Simulation summary

PBEsol run on orthorhombic TiSi₂ (titanium disilicide) in Fddd, #70, randomly placed Pd atoms on Ti sites, 11.9 defects per 100 lattice sites, i.e. 36% of the Ti sublattice finished: root-mean-square displacement of atoms from their ideal lattice positions = 0.16 angstrom, maximum principal strain relative to the perfect crystal at equal volume, in any cell, ±2 percentage points = 2.3 %
PBEsol run on cubic Ir (iridium) in Fm-3m, #225, randomly placed Ar atoms on Ir sites, 5.8 for every 100 atomic sites of the perfect crystal finished: root-mean-square displacement of atoms from their ideal lattice positions = 0.09 angstrom, maximum principal strain relative to the perfect crystal at equal volume, in any cell, ±2 percentage points = 0.2 %
PBEsol run on Rh in Fm-3m, randomly placed V atoms on Rh sites, 2.9 per 100 lattice sites finished: root-mean-square displacement of atoms from their ideal lattice positions = 0.02 angstrom, maximum principal strain relative to the perfect crystal at equal volume, in any cell, ±2 percentage points = 0.1 %
PBEsol run on cubic Cu (copper) in Fm-3m, #225, randomly placed Pd atoms on Cu sites, 5.8 for every 100 atomic sites of the perfect crystal finished: root-mean-square displacement of atoms from their ideal lattice positions = 0.04 angstrom, maximum principal strain relative to the perfect crystal at equal volume, in any cell, ±2 percentage points = 0.3 %